Computed values

TPSS gives Ba2AgAuIn in Imm2 (remark: doubtful: it includes the strain energy of another functional's geometry) an E − E(Pmmm ordering) of -2.794 meV per atom.